Simulation summary

Mg3BN3 in P4/mmm, -1.5% biaxial strain parallel to (001)
functional: DFT-LDA
calculated Eg^dir: 0.534 eV

intermetallic SrCaAuAg in Amm2
functional: r²SCAN
electrical resistivity at 300 K: 17.1 uOhm cm

YAl3Si2O10 in Pnn2
functional: GGA-PBEsol
volume: 12.1 Å³ per atom

YRuAl in P-62m
functional: HSEsol
remark: without LO-TO splitting
highest Γ-point phonon frequency: 333 1/cm

TaVCSe2 in P3m1, -0.75% biaxial strain parallel to (11-20)
functional: r2SCAN+SOC
calculated band gap Eg: 0.00 eV

Ta2Ti2CN3 in P3m1
functional: MACE-MPA-0 (machine-learned potential)
modulus of rigidity (Hill average): 103.3 GPa
VRH Young's modulus: 277.8 GPa
elastic tensor component C11: 538.2 GPa
elastic tensor component C12: 207.7 GPa
elastic tensor component C13: 145.0 GPa
elastic tensor component C33: 603.5 GPa

zinc-blende BeSe, +1.6% biaxial strain parallel to (110)
functional: PET-OMat-S (machine-learned potential)
strain energy Es: 4.695 meV/atom
mean in-plane normal stress in the tension-positive convention: 2.640 GPa

CaWO4 in I41/a
functional: DD-PBE0
calculated band gap Eg: 6.71 eV

intermetallic Mg2La2Pd in I4/mmm, +3% biaxial strain parallel to (001)
functional: r2SCAN+SOC
volume: 28.1 Å³ per atom

Ga5As3Se3 in Pmm2
functional: GGA-PBEsol
B0: 47 GPa

ordered Sr0.5Ca0.5S in P4/mmm, -1.5% biaxial strain parallel to (001)
functional: GGA-PBEsol
strain energy Es: 5.793 meV/atom
mean in-plane normal stress in the tension-positive convention: -2.408 GPa

silver magnesium copper selenide (AgMgCuSe2) in P2/c
functional: r²SCAN
D_calc: 5.273 g cm⁻³
⟨dNN⟩: 2.439 angstrom
a: 4.946 angstrom
cell parameter along the b axis: 6.566 angstrom
c: 6.857 angstrom
interaxial angle β in the conventional cell: 90.00 deg

Sc2MgGeO6 in P-3m1
functional: GGA-PBEsol
remark: without LO-TO splitting
highest Γ-point phonon frequency: 773 1/cm

intermetallic ZrCu2Ni2Ga in Imm2
functional: DFT-LDA
electronic DOS in a window of about ±0.2 eV centered on the Fermi energy: 0.712 states/eV per atom

AlInBAs3 in Cm
functional: GGA-PBEsol
remark: doubtful: the gap is so narrow that the bands may be inverted
electron effective mass m*: 0.31 m_e

magnesium platinum palladium germanide (Mg4PtPdGe2) in P-6m2
functional: optB86b-vdW
remark: doubtful: it includes the strain energy of another functional's geometry
ΔHf: -0.51 eV atom⁻¹